Simulation summary

## BaSnO3 [R-3]
r²SCAN results
in-plane (ab) electron effective mass: 0.37 mₑ
conduction-band effective mass along c: 0.49 mₑ
expt.: BaSnO3 (cubic perovskite, Pm-3m): electron mass 0.36 m_e (film, 7.6e+20 carriers per cm³, degenerate n-type), electron mass 0.19 m_e (film, 1.6e+19 carriers per cm³, n-type doped)

## Ni6AlSi [P4/mmm]
r²SCAN results
mean atomic volume: 11 Å³ per atom

## SrIrGa3Al [Pmma], 193Ir Mössbauer effect
r²SCAN results
δIS (Ir, rel. to Ir metal): 0.47 mm/s

## taaffeite (Mg3BeAl8O16)
r²SCAN results
B/G: 1.71
speed of longitudinal sound waves: 10.1 km s⁻¹
sound velocity vT (shear mode): 5.76 km s⁻¹
average elastic wave velocity vm: 6.40 km s⁻¹
characteristic Debye temperature Θ: 912 K
minimal lattice thermal conductivity (k_min): 2.7 W/mK

## YScPd4Al2 [P-6m2]
r²SCAN results
mean atomic volume: 18 Å³ per atom

## Li9Al4Sn5 [P-3m1]
r²SCAN results
absorption cross section per unit volume of a small sphere in water from 400 to 700 nm: 8.7 μm²/μm³
absorption cross section per unit volume of a small sphere in water from 700 to 1350 nm: 5.0 μm²/μm³

## VFe5Pt6 [Cmmm]
r²SCAN results
calculated electronic band gap: 0.0 eV

## Au3Zn2Sn2 [C2/m]
r²SCAN results
zinc electric field gradient (Vzz): 4.58 ×10²¹ V/m²
quadrupole asymmetry parameter for zinc: 0.02
magnitude of the Zn quadrupole coupling constant: 13.5 MHz
position of the highest-frequency peak in the zinc NQR spectrum: 4.05 MHz
tin electric field gradient (Vzz): 5.40 ×10²¹ V/m²
quadrupole asymmetry parameter for tin: 0.01